DFT results

| compound | case | theory | remark | oxygen–nitrogen bond length [Å] | wavenumber of the highest harmonic normal mode of the defect in a frozen host [1/cm] | net charge on that O (Bader partitioning) [e] | net charge on that N (Bader partitioning) [e] |
|---|---|---|---|---|---|---|---|
| N on O's site in amorphous In-Ga-Zn oxide (In:Ga:Zn = 5:1:6) | charge +1, as N bonded to an O, with O bonded to Zn at 1.95 Å, Zn at 2.07 Å, and N bonded to Ga at 1.90 Å, Zn at 1.93 Å, In at 2.23 Å | r2SCAN | a learned potential made the glass | 1.488 | 822 | -0.86 | -0.89 |